{"compound": "dried non-crystalline SiO2 with strained, surface-exposed Si and free OH at an areal density of 1.4 nm⁻²", "system": "S atom (bonded to H and C, and to Si of the surface) of intact adsorbed BuSH, coverage 0.69 per nm²", "method": "r2SCAN on r2SCAN+rVV10 geometries", "remark": "one small patch, and a learned potential made the glass; the surface is metastable, as it has a lower form", "ground-state Bader charge of S [e]": -0.12, "QTAIM charge of S in the presence of the core hole, including the hole's charge [e]": -0.11, "number of electrons gained by the adsorbate on core-hole formation from Bader analysis, which overestimates the charge transfer": 0.18}